DFT results

IrAl$_3$ (P6$_3$/mmc, no. 194), Na$_3$As-type phase, under pure shear stress on (01$\bar{1}$0) along [2$\bar{1}$$\bar{1}$0] by r²SCAN → stiffness of the softest long-wavelength acoustic wave (at 21% shear strain) 0.7 GPa
WC (P-6m2), WC-type structure, in uniaxial strain normal to (0001), lateral lattice held by r²SCAN (remark: past the first instability in r2SCAN) → stiffness of the softest long-wavelength acoustic wave (at 15% tensile strain) 120.1 GPa, stiffness of the softest long-wavelength acoustic wave (at 18% tensile strain) 82.9 GPa, stiffness of the softest long-wavelength acoustic wave (at 21% tensile strain) 49.7 GPa
SiC (F$\bar{4}$3m, no. 216), uniaxial strain ε$_{zz}$, z ⊥ (111), ε$_{xx}$ = ε$_{yy}$ = ε$_{xy}$ = 0 by r²SCAN → stiffness of the softest long-wavelength acoustic wave (at 12% tensile strain) 105.1 GPa
BaF$_2$ (Fm$\bar{3}$m, no. 225), fluorite phase, (001)[100] shear deformation with the remaining strain components free to relax by r²SCAN (remark: past the first instability in r2SCAN) → stiffness of the softest long-wavelength acoustic wave (at 31.5% shear strain) 1.4 GPa, stiffness of the softest long-wavelength acoustic wave (at 35% shear strain) -5.3 GPa
Co (P6$_3$/mmc, no. 194), stretched equally in all directions within (10$\bar{1}$0), thickness unconstrained by GGA-PBEsol → stiffness of the softest long-wavelength acoustic wave (at 6% biaxial strain) 40.2 GPa
ScN (Fm$\bar{3}$m, no. 225), fully relaxed (001)[110] shear deformation by r²SCAN → stiffness of the softest long-wavelength acoustic wave (at 14% shear strain) 88.6 GPa, stiffness of the softest long-wavelength acoustic wave (at 17.5% shear strain) 61.4 GPa
ZrO$_2$ (P4$_2$/nmc, no. 137), tetragonal polymorph, stretched along [100] under uniaxial stress by r²SCAN (remark: past the first instability in r2SCAN) → stiffness of the softest long-wavelength acoustic wave (at 2.5% tensile strain) -3.0 GPa, stiffness of the softest long-wavelength acoustic wave (at 5% tensile strain) -44.5 GPa, stiffness of the softest long-wavelength acoustic wave (at 10% tensile strain) -150.1 GPa, stiffness of the softest long-wavelength acoustic wave (at 17.5% tensile strain) -101.4 GPa, stiffness of the softest long-wavelength acoustic wave (at 27.5% tensile strain) -10.6 GPa
InN (P6$_3$mc, no. 186), wurtzite-type, sheared along [$\bar{1}$2$\bar{1}$0] on (10$\bar{1}$0) with the remaining stresses relaxed to zero by r²SCAN → stiffness of the softest long-wavelength acoustic wave (at 21% shear strain) 11.7 GPa